When the etch step (*N)2(*NH)Si(CF3) + HCl(g) → (*N)2(*NH)SiCl + CHF3(g) (HCl replacing CF3) on NH$_{2}$/NH-terminated β-Si$_{3}$N$_{4}$(0001) (6.0 NH$_{2}$/nm², 6.0 NH/nm²) (1.50 nm² cell) is calculated with transition-state theory on HSE06-D3(BJ)//r2SCAN+rVV10 (remark: r2SCAN+rVV10 missed its lab check on barriers; a higher saddle may lie on the way; a proton is already shared or passed in the adsorbed state), the decadic logarithm of the barrier-crossing rate constant in s⁻¹ from the adsorbed state at 25 °C is -37.0, the decadic logarithm of the barrier-crossing rate constant in s⁻¹ from the adsorbed state at 250 °C is -15.1 and the decadic logarithm of the barrier-crossing rate constant in s⁻¹ from the adsorbed state at 600 °C is -3.4. We ran transition-state theory on HSE06-D3(BJ)//r2SCAN+rVV10 on the reaction O-Si(OEt)3* → O-SiH(OEt)2* + MeCH=O (β-hydride elimination; following O-H* + Si(OEt)4 → O-Si(OEt)3* + EtOH; the grafted Si is bonded to one O of the surface) on hydroxylated α-cristobalite SiO$_{2}$(101) with 4.9 single silanols per nm² (1.63 nm² cell) (remark: not checked against measurements) and found that its base-10 logarithm of the barrier-crossing rate constant in s⁻¹ at 100 °C is -30.0, its base-10 logarithm of the barrier-crossing rate constant in s⁻¹ at 200 °C is -20.9, its base-10 logarithm of the barrier-crossing rate constant in s⁻¹ at 300 °C is -15.0 and its base-10 logarithm of the barrier-crossing rate constant in s⁻¹ at 400 °C is -10.8. When the reaction TiCl4 → TiCl3* + Cl* (dissociative adsorption) on clean anatase TiO$_{2}$ (101) surface (1.16 nm² cell) is calculated with transition-state theory on rev-vdW-DF2//r2SCAN+rVV10 (remark: r2SCAN+rVV10 missed its lab check on barriers), the decadic logarithm of the unimolecular rate constant (s⁻¹) for reaction of the adsorbed complex at 100 °C is 10.6, the decadic logarithm of the unimolecular rate constant (s⁻¹) for reaction of the adsorbed complex at 200 °C is 11.3, the decadic logarithm of the unimolecular rate constant (s⁻¹) for reaction of the adsorbed complex at 300 °C is 11.7 and the decadic logarithm of the unimolecular rate constant (s⁻¹) for reaction of the adsorbed complex at 400 °C is 12.0. We ran transition-state theory on RPBE//r2SCAN+rVV10 on the reaction PH2* → PH* + H* (decomposition of an adsorbed fragment; the group's H moves to a surface Si atom that is bonded to its site) at the two atoms of one dimer (Si-PH2 and bare Si) on otherwise H-terminated 3C-SiC(001)-(2×1) surface (1.52 nm² cell) (remark: r2SCAN+rVV10 missed its lab check on barriers; the reference surface relaxed to a lower form) and found that its base-10 logarithm of the barrier-crossing rate constant in s⁻¹ at 1100 °C is 9.7, its base-10 logarithm of the barrier-crossing rate constant in s⁻¹ at 1350 °C is 10.2 and its base-10 logarithm of the barrier-crossing rate constant in s⁻¹ at 1600 °C is 10.6. When the reaction Ni(CO)4 → Ni(CO)3* + CO* (dissociative adsorption) on bare Ta(110) (1.23 nm² cell) is calculated with transition-state theory on RPBE//r2SCAN+rVV10 (remark: r2SCAN+rVV10 missed its lab check on barriers), the log k (base 10, s⁻¹) referenced to the adsorbed state, T = 100 °C is 9.2, the log k (base 10, s⁻¹) referenced to the adsorbed state, T = 200 °C is 10.0, the log k (base 10, s⁻¹) referenced to the adsorbed state, T = 300 °C is 10.6 and the log k (base 10, s⁻¹) referenced to the adsorbed state, T = 400 °C is 10.9. When the reaction C2H5* + H* → C2H6(g) (recombinative desorption) at two top atoms that face each other across a trough (In-C2H5 and P-H) on otherwise adsorbate-free InP(110) surface (1.47 nm² cell) is calculated with transition-state theory on r2SCAN+rVV10 (remark: this method missed its lab check on barriers), the base-10 logarithm of the barrier-crossing rate constant in s⁻¹ at 400 °C is 5.7, the base-10 logarithm of the barrier-crossing rate constant in s⁻¹ at 550 °C is 7.0 and the base-10 logarithm of the barrier-crossing rate constant in s⁻¹ at 700 °C is 7.9. When the reaction WCl5 → WCl4* + Cl* (dissociative adsorption) on bare HfO$_{2}$($\bar{1}$11) slab of the monoclinic polymorph (1.31 nm² cell) is calculated with transition-state theory on HSE06-D3(BJ)//r2SCAN+rVV10 (remark: r2SCAN+rVV10 missed its lab check on barriers), the log k (base 10, s⁻¹) referenced to the adsorbed state, T = 100 °C is 8.1, the log k (base 10, s⁻¹) referenced to the adsorbed state, T = 200 °C is 9.1, the log k (base 10, s⁻¹) referenced to the adsorbed state, T = 300 °C is 9.7 and the log k (base 10, s⁻¹) referenced to the adsorbed state, T = 400 °C is 10.1. We ran transition-state theory on RPBE//r2SCAN+rVV10 on the reaction SiH3* → SiH2* + H* (decomposition of an adsorbed fragment; the group's H moves to a surface C atom that is bonded to its site) at the two atoms of one dimer (C-SiH3 and bare C) on otherwise H-passivated diamond(001)-2×1 (1.01 nm² cell) (remark: r2SCAN+rVV10 missed its lab check on barriers) and found that its base-10 logarithm of the barrier-crossing rate constant in s⁻¹ at 700 °C is 8.7, its base-10 logarithm of the barrier-crossing rate constant in s⁻¹ at 900 °C is 9.4 and its base-10 logarithm of the barrier-crossing rate constant in s⁻¹ at 1100 °C is 9.9. We ran transition-state theory on ωB97M-V//r2SCAN+rVV10 on the reaction O-H* + InMe3 → O-InMe2* + CH4 (first ligand exchange) on hydroxylated monoclinic ZrO2(-111), with 2.3 terminal OH, 2.3 bridging OH and 2.3 H2O per nm² (1.33 nm² cell) (remark: r2SCAN+rVV10 missed its lab check on barriers; other bonds change too) and found that its log k (base 10, s⁻¹) referenced to the adsorbed state, T = 100 °C is 4.0, its log k (base 10, s⁻¹) referenced to the adsorbed state, T = 200 °C is 5.9, its log k (base 10, s⁻¹) referenced to the adsorbed state, T = 300 °C is 7.2 and its log k (base 10, s⁻¹) referenced to the adsorbed state, T = 400 °C is 8.1. When the reaction In (second layer) + Si (top layer) → In (top layer) + Si (second layer) (direct exchange between the top two layers; the two bonded atoms swap places directly, with no adatom or vacancy to help) on clean Si(001)-2x1 with its in-plane lattice constant changed by −3.0% (2.22 nm² cell) is calculated with transition-state theory on HSE06-D3(BJ)//r2SCAN+rVV10 (remark: not checked against measurements; its electronic state is in doubt; the surface rearranged as it relaxed), the lg(k/s⁻¹), intermediate → TS, at 400 °C is 7.8, the lg(k/s⁻¹), intermediate → TS, at 600 °C is 9.1, the lg(k/s⁻¹), intermediate → TS, at 800 °C is 9.9 and the lg(k/s⁻¹), intermediate → TS, at 1000 °C is 10.4. When the reaction O-H* + O-InMe2* → (O)2InMe* + CH4 (later ligand exchange; following O-H* + InMe3 → O-InMe2* + CH4; the grafted In is bonded to one O and one OH of the surface) on Si(100)-(2×1) with one Si–OH and one Si–H on every dimer (same-side OH ordering along the row) (1.18 nm² cell) is calculated with transition-state theory on RPBE//r2SCAN+rVV10 (remark: r2SCAN+rVV10 missed its lab check on barriers), the common logarithm of the barrier-crossing rate coefficient in s⁻¹ at 100 °C is -1.4, the common logarithm of the barrier-crossing rate coefficient in s⁻¹ at 200 °C is 1.5, the common logarithm of the barrier-crossing rate coefficient in s⁻¹ at 300 °C is 3.5 and the common logarithm of the barrier-crossing rate coefficient in s⁻¹ at 400 °C is 4.8. We ran transition-state theory on rev-vdW-DF2//r2SCAN+rVV10 on the reaction C2H5* + H* → C2H6(g) (recombinative desorption) at an adatom and the nearest rest atom (N-C2H5 and Al-H) on otherwise H-capped (2×2) AlN(0001) bearing adatoms of nitrogen (1.00 nm² cell) (remark: r2SCAN+rVV10 missed its lab check on barriers; a lower path may exist) and found that its base-10 logarithm of the barrier-crossing rate constant in s⁻¹ at 1100 °C is 2.3, its base-10 logarithm of the barrier-crossing rate constant in s⁻¹ at 1350 °C is 4.4 and its base-10 logarithm of the barrier-crossing rate constant in s⁻¹ at 1600 °C is 5.9.